Computed values

trigonal Ga$_{4}$B$_{2}$As$_{3}$Sb$_{3}$ in P3m1, +1% biaxial strain in the (0001) plane | DFT-r2SCAN | volume: 23 Å3/atom
hexagonal FrScS$_{2}$ in P6$_{3}$/mmc | DFT-HSE06 | E$_{f}$: -1.8 eV atom⁻¹
monoclinic ordered Mg$_{0.5}$Cd$_{0.25}$Zn$_{0.25}$O in Cm | r2SCAN+D3(BJ)-ATM | lowest optical phonon frequency at Γ (imaginary shown as negative): 72.97 cm-1 | direction-averaged optical dielectric constant: 3.642 | directionally averaged long-wavelength refractive index: 1.908
Pd3Rh in Pm-3m | vdW-DF2 | near-Fermi-level density of states (DOS, window half-width ≈ 0.2 eV): 2.245 states/eV per atom
orthorhombic Li$_{2}$GeSSe$_{2}$ in Imm2 | PET-MAD-S 1.6 (machine-learned potential) | lowest optical phonon frequency at Γ (imaginary shown as negative): 48.44 cm-1
CoRh7 in Fm-3m | HISS (remark: not the ground state) | volume: 13 Å3/atom
monoclinic ordered Rb$_{0.2}$Cs$_{0.6}$K$_{0.2}$F in Cm | DFT-r2SCAN | E$_{f}$: -2.9 eV atom⁻¹
FeCo2Ga in Fm-3m, +2.4% biaxial strain in the (001) plane | DFT-HSE06 (remark: without LO-TO splitting) | ω$_{max}$(Γ): 253 cm-1
monoclinic ordered SnS$_{0.5}$Se$_{0.25}$Te$_{0.25}$ in Cm | DFT-PBEsol | volumetric mass density: 5.933 g/cm³ | mean nearest-neighbor separation: 2.859 Å | lattice parameter a: 14.06 Å | unit cell dimension b: 4.194 Å | cell length c: 7.163 Å | cell angle beta (conventional cell): 98.96 deg
hexagonal ordered SrCuSi$_{0.5}$Ge$_{0.5}$ in P$\bar{6}$m2 | SevenNet-0 (machine-learned potential) | E$_{f}$: -0.4 eV atom⁻¹
orthorhombic ordered InP$_{0.4}$As$_{0.4}$Sb$_{0.2}$ in Imm2 | DFT-r2SCAN | speed of sound (shear waves, polycrystal): 2.347 km/s | Debye characteristic temperature from elastic data: 254.7 K
Rb3TaSe2Po2 in Fmm2 | PET-MAD-S 1.6 (machine-learned potential) | bulk modulus B: 14 GPa